When TlSc3N2 [P63/mmc] is calculated with r²SCAN, the minimum Sc–N interatomic distance is 2.19 angstrom and the minimum Tl–Sc interatomic distance is 3.14 angstrom. We ran r²SCAN on La3Pt2Au4 [C2/m] and found that its minimum Pt–Au interatomic distance is 2.74 angstrom and its minimum La–Pt interatomic distance is 3.06 angstrom.